First-principles data

Calculations on an In dangling bond with two As and one O back bonds near the interface between Al₂O₃ and In-terminated InAs(001) (0.7 Å into the InAs from interface 2, the lower cation-terminated (001) face of InAs against Al2O3, total charge 0, reaction: In• + NH3 → In-NH2 + H) with hybrid DFT (HSE06) (remark: one path at one site in one model; the released atom ends up bonded, not free; a carrier stays in the bands, so the reacting atoms have another charge; not checked against measurements) yield an EFS − EIS of 1.25 eV.
Calculations on a near-interface Si dangling bond with three Si back-bonds at Al₂O₃/Si(001) (0.5 Å into the Si from interface 2, the lower (001) face of Si against Al2O3, total charge 0, reaction: among the atoms of Si-Cl + H2O, a step that breaks Si-Cl, Al-O and O-H and forms Si-O, Al-Cl and O-H) with hybrid DFT (HSE06) (remark: one path at one site in one model; the products have a lower arrangement; not checked against measurements) yield an EFS − EIS of -0.48 eV.
With DFT (r2SCAN), we obtain for an interfacial O vacancy in the SiO₂/Si(001) model 3 (5.7 Å into the amorphous SiO2 from interface 1, total charge 0, reaction: Si-Si + NH3 → Si-NH2 + H-Si) (remark: one path at one site in one model; an end point may not be fully relaxed; may include a change elsewhere in the stack; the path dips below its start; not checked against measurements) an EFS − EIS of -1.13 eV.
With HISS, we obtain for an O vacancy near the o-HfO₂(100)/a-SiO₂ interface (5.8 Å into the orthorhombic HfO2 from interface 1, total charge 0, reaction: among the atoms of the O vacancy + H2, a step that breaks Hf-H and forms Hf-H and Hf-H) (remark: one path at one site in one model; the start was held apart, and is no minimum; not checked against measurements) an EFS − EIS of -0.92 eV.
Calculations on an O vacancy near the interface of SiO₂ deposited on the polar faces of Al₀.₂₅Ga₀.₇₅N (5.9 Å into the amorphous SiO2 from interface 1, the metal face, (0001), of Al0.25Ga0.75N against SiO2, total charge 0, reaction: among the atoms of Si-Si + H2, a step that breaks H-H and forms Si-H and Si-H) with hybrid DFT (HSE06) (remark: one path at one site in one model; may include a change elsewhere in the stack; the reactants have a lower arrangement; not checked against measurements) yield an EFS − EIS of -3.03 eV.
Calculations on V_O near the Al₂O₃/GaAs(001) interface (As-terminated GaAs) (2.2 Å into the amorphous Al2O3 from interface 1, the upper As-terminated (001) face of GaAs against Al2O3, total charge +1, reaction: H in the O vacancy → the vacancy + H on a nearby anion) with hybrid DFT (HSE06) (remark: one path at one site in one model; an end point may not be fully relaxed; not checked against measurements) yield an EFS − EIS of 1.51 eV.
Calculations on a regular O atom near the interface of SiO2 on 4H-SiC(1-100) (2.0 Å into the amorphous SiO2 from interface 1, total charge +1, reaction: among the atoms of H in a bond of the channel, a step that breaks C-H and forms O-H) with HISS (remark: one path at one site in one model; the products have a lower arrangement; not checked against measurements) yield an EFS − EIS of 0.23 eV.
Calculations on a non-defective Hf-O bond near the HfO₂-on-Ge(001) interface (1.8 Å into the amorphous HfO2 from interface 1, the upper (001) face of Ge against HfO2, total charge 0, reaction: among the atoms of Hf-O + H2O, a step that breaks Ge-Ge, O-Hf, O-Hf, Hf-O and O-H and forms Ge-O, Hf-O, Hf-O and O-H) with hybrid DFT (HSE06) (remark: one path at one site in one model; an end point may not be fully relaxed; the path dips below its start; not checked against measurements) yield an EFS − EIS of -0.89 eV.
Calculations on a near-interface Ge dangling bond with two Si and one Ge back-bonds at SiO₂ on strain-relaxed Si₀.₇₅Ge₀.₂₅(001) (0.9 Å into the Si0.75Ge0.25 from interface 1, total charge 0, reaction: Ge• + HCl → Ge-Cl + H) with r2SCAN+rVV10 (remark: one path at one site in one model; the released atom ends up bonded, not free; an end point may not be fully relaxed; the path dips below its start; the path dips below its end; the products have a lower arrangement; not checked against measurements) yield an EFS − EIS of -0.24 eV.
With hybrid DFT (HSE06), we obtain for a regular Hf-O bond near the interface of HfO2 on GaAs(110) (1.8 Å into the amorphous HfO2 from interface 1, the upper (110) face of GaAs against HfO2, total charge 0, reaction: Hf-O + H2 → Hf-H + H-O) (remark: one path at one site in one model; the reactants have a lower arrangement; the products have a lower arrangement; not checked against measurements) an EFS − EIS of 0.69 eV.
Calculations on a Si dangling bond (backed by two Si and one Ge, a model of the Pb1 centre) near the interface of SiO₂ on pseudomorphic Si₀.₅Ge₀.₅(001) with the in-plane lattice constant of Si (1.0 Å into the Si0.5Ge0.5 from interface 1, total charge 0, reaction: Si• + HF → Si-F + H) with HISS (remark: one path at one site in one model; the released atom ends up bonded, not free; not checked against measurements) yield an EFS − EIS of 0.31 eV.
Calculations on an ordinary Ga–O bond near the interface between the Al₂O₃ film and the GaN(0001) surface (0.1 Å into the amorphous Al2O3 from interface 1, the Ga face, (0001), of GaN against Al2O3, total charge 0, reaction: Ga-O + H2O → Ga-OH + H-O) with RPBE (remark: one path at one site in one model; an end point may not be fully relaxed; not checked against measurements) yield an EFS − EIS of 0.21 eV.
Calculations on an unsaturated bond on a Ge atom bonded to three O atoms, close to the interface of GeO₂ on Ge(001) (3.7 Å into the amorphous GeO2 from interface 2, total charge 0, reaction: Ge• + HF → Ge-F + H) with hybrid DFT (HSE06) (remark: one path at one site in one model; not checked against measurements) yield an EFS − EIS of 1.23 eV.
Calculations on O vacancy near the amorphous La₂O₃/amorphous HfO₂ interface (0.5 Å into the amorphous La2O3 from interface 1, total charge 0, reaction: the O vacancy + H2 → 2 H on its cations) with hybrid DFT (HSE06) (remark: one path at one site in one model; the start was held apart, and is no minimum; the H2 is bound to the site; not checked against measurements) yield an EFS − EIS of -2.34 eV.
Calculations on a near-interface Si dangling bond with three Si back-bonds at HfO₂/Si(001) (0.7 Å into the Si from interface 2, the lower (001) face of Si against HfO2, total charge 0, reaction: Si-F + H2O → Si-OH + HF) with RPBE (remark: one path at one site in one model; an end point may not be fully relaxed; the path dips below its start; the path dips below its end; not checked against measurements) yield an EFS − EIS of 0.24 eV.
With HISS, we obtain for a normal As–As bond in the vicinity of the In₀.₅Ga₀.₅As(001)/Al₂O₃ interface (In₀.₅Ga₀.₅As with As termination) (1.2 Å into the In0.5Ga0.5As from interface 2, the lower As-terminated (001) face of In0.5Ga0.5As against Al2O3, total charge 0, reaction: among the atoms of As-As + HF, a step that breaks As-H, As-As and Al-F and forms As-As, As-H, Al-O, Al-F, O-Al and Al-F) (remark: one path at one site in one model; not checked against measurements) an EFS − EIS of -0.97 eV.
Calculations on O vacancy near the amorphous Al₂O₃/amorphous SiO₂ interface (6.1 Å into the amorphous SiO2 from interface 1, total charge 0, reaction: among the atoms of Si-Si + H2O, a step that breaks O-H and forms Si-H) with r2SCAN+rVV10 (remark: one path at one site in one model; may include a change elsewhere in the stack; the start is hardly a minimum; not checked against measurements) yield an EFS − EIS of -3.45 eV.
Calculations on a near-interface N dangling bond with two Si back bonds for Si₃N₄ on polar-oriented Al₀.₂₅Ga₀.₇₅N (2.4 Å into the amorphous Si3N4 from interface 2, the N face, (000-1), of Al0.25Ga0.75N against Si3N4, total charge 0, reaction: N-H + H′2 → N-H′ + HH′) with hybrid DFT (HSE06) (remark: one path at one site in one model; an end point may not be fully relaxed; the path dips below its end; not checked against measurements) yield an EFS − EIS of 0.00 eV.
Calculations on near-interface Si dangling bond (back bonds: 2 N, 1 O) in Si₄O₅N₂ on Si(001) (1.9 Å into the amorphous Si4O5N2 from interface 1, total charge 0, reaction: Si-Cl + H2O → Si-OH + HCl) with DFT (r2SCAN) (remark: one path at one site in one model; not checked against measurements) yield an EFS − EIS of -0.39 eV.
With hybrid DFT (HSE06), we obtain for a normal Al-O bond in the near-interface region of the Al₂O₃/4H-SiC(0001) stack (1.3 Å into the amorphous Al2O3 from interface 1, the Si face, (0001), of 4H-SiC against Al2O3, total charge 0, reaction: among the atoms of Al-O + HF, a step that breaks O-H and forms O-H) (remark: one path at one site in one model; not checked against measurements) an EFS − EIS of 0.39 eV.